Simulation summary

When a neutral Ru vacancy in CaRu2Zn2B in P4/mmm (24-atom cell) is calculated with HISS, the density of states within about 0.4 eV of the Fermi level is 0.356 states/eV per atom.
When a neutral missing sulfur atom (next to 6 Y) in Y4ScS5 in No. 139 (50-atom host supercell) is calculated with DFT (r2SCAN), the density of states within about 0.4 eV of the Fermi level is 0.472 states/eV per atom.